Computed values

Compound; Space group; System; Functional; E_vac − E_VBM [eV]
tetragonal Pt₂ThO₄; I4₁/a, tetragonal; (211) slab; r²SCAN; 4.35
triclinic La₂MoO₆; P1̄, triclinic; (111̄) slab; r²SCAN; 4.66
full-Heusler Ba₂AuSb; -; (111) slab; r2SCAN+rVV10; 3.01
trigonal CrSBr; P3̄m1, trigonal; (0001) slab; r2SCAN+rVV10; 5.08